First-principles data

We ran DFT (LDA) on a neutral In vacancy in Al3InN4 in Pm-3m (32-atom cell, from the pure elements) (remark: doubtful) and found that its formation energy E_f is 2.42 eV.

When a neutral vacancy on the O sublattice (V_O) (site 2 of 4) in Ga2SiO5 in Pnma (32-atom cell, from the pure elements) is calculated with DFT-PBE, the formation energy E_f is 4.29 eV.

When a neutral vacancy on the Mo sublattice (V_Mo) in ordered W0.75Mo0.25B2 in P3m1 (48-atom cell, from the pure elements) is calculated with PET-OMat-S (machine-learned potential), the formation energy E_f is 2.82 eV.

We ran DFT-PBE on neutral interstitial Al (Al_i) in PdNiAl3 in P3m1 (30-atom cell, from the pure elements) (remark: doubtful: it includes the strain energy of another functional's geometry) and found that its formation energy E_f is 0.67 eV.

When a neutral vacancy on the N sublattice (V_N) (next to 1 Ge and 3 Mg) in MgGeN2 (magnesium germanium nitride) in P3m1 (36-atom cell, from the pure elements) is calculated with DFT-PBEsol, the formation energy E_f is 1.67 eV.

When a neutral vacancy on the Cs sublattice (V_Cs) in CsHgF3 in P4/mmm (under -1.2% of biaxial strain in the (001) plane, 30-atom cell, from the pure elements) is calculated with DFT-PBEsol, the formation energy E_f is 4.95 eV.

We ran DFT (LDA) on a neutral Ta-on-Mo antisite (Ta_Mo) in TaMoN2 in P-6m2 (36-atom cell, from the pure elements) (remark: doubtful: it includes the strain energy of another functional's geometry) and found that its formation energy E_f is -2.08 eV.

We ran DFT-r2SCAN on a neutral vacancy on the vanadium sublattice (v_V) in MgV2O6 (magnesium metavanadate) in C2/m (27-atom cell, from the pure elements) (remark: doubtful: it includes the strain energy of another functional's geometry) and found that its formation energy E_f is 11.41 eV.

When a neutral vacancy on the Al sublattice (V_Al) in ordered In0.5Ga0.25Al0.25Sb in R3m (32-atom cell, from the pure elements) is calculated with DFT-PBE (remark: doubtful: it includes the strain energy of another functional's geometry), the formation energy E_f is 1.53 eV.

We ran DFT-r2SCAN on a neutral vacancy on the Te sublattice (V_Te) (site 2 of 4) in ordered W0.75Mo0.25SeTe in Pm (24-atom cell, from the pure elements) (remark: doubtful: it includes the strain energy of another functional's geometry) and found that its formation energy E_f is 2.67 eV.

When neutral interstitial H (H_i) in Ti6AlSiC4 in P-6m2 (48-atom cell, from the pure elements) is calculated with DFT-PBEsol, the formation energy E_f is -0.36 eV.

We ran MACE-MPA-0 (machine-learned potential) on a neutral Ti-on-Zr antisite (Ti_Zr) in ordered Zr0.5Ti0.5GeO4 in Immm (48-atom cell, from the pure elements) and found that its formation energy E_f is 0.54 eV.